Task: estimate the r²SCAN+rVV10 result for the reaction O-Ni(acac)* + H2S → O-Ni(SH)* + Hacac (co-reactant's ligand exchange; following O-H* + Ni(acac)2 → O-Ni(acac)* + Hacac; the grafted Ni is bonded to one O and one OH of the surface) on α-cristobalite SiO2(101) surface with a single-silanol density of 4.9 nm⁻² (1.63 nm² cell).
Answer: net charge of the reacting Ni atom from Bader analysis of the transition state 1.25 e and net charge of the reacting S atom from Bader analysis of the transition state -0.41 e